{"formula": "InSnSb(11-20) surface", "sg": "R3m, No. 160", "case": "4.2 Å film", "xc": "LDA", "work function [eV]": 4.72}
{"formula": "LiZn2GaO4", "sg": "I-42m", "case": "neutral Li vacancy, 32-atom cell", "xc": "r2SCAN+D3(BJ)", "net spin moment of the cell [μB]": 1, "largest spin moment on one atom [μB]": 0.170}
{"formula": "Ti2TaAlC2", "sg": "P-3m1, No. 164", "case": "P substitutional on C (P_{C}) (next to 3 Ta and 3 Ti), 1 in 16", "xc": "r2SCAN+SOC", "density of states within about 0.4 eV of the Fermi level [states/eV per atom]": 0.327}
{"formula": "Ca2MgSbBi(010) surface", "sg": "Cmc21, No. 36", "case": "8.7 Å film", "xc": "TASK", "electron affinity [eV]": 1.81}
{"formula": "MgCu2SiSe4", "sg": "Pmn21, No. 31", "case": "Be substitutional on Cu (Be_{Cu}), 1 in 8", "xc": "r2SCAN+SOC", "remark": "doubtful: it includes the strain energy of another functional's geometry", "substitution energy [eV]": 0.85}
{"formula": "SrPdAs(11-20) surface", "sg": "P63/mmc, No. 194", "case": "8.5 Å film", "xc": "HSE06", "calculated band gap [eV]": 0.00}
{"formula": "NiCu2Zn3(10-10) surface", "sg": "P-3m1, No. 164", "case": "3.5 Å film", "xc": "BEEF-vdW", "work function [eV]": 4.09}
{"formula": "CaH4O2Cl2", "sg": "C2/m, No. 12", "xc": "HSE06", "calculated band gap [eV]": 7.07}